bare Ir(111) surface, C atom (bonded to 2 H and 2 C; C-C 1.51 to 1.52 Å) of intact adsorbed BuSH, adsorbate coverage of 0.98 per nm² | r2SCAN+rVV10 | smallest bonded C–H distance: 1.10 angstrom | longest C–H bond length: 1.11 angstrom | Δz above the uppermost heavy atom of the adsorbate-free surface: 3.3 angstrom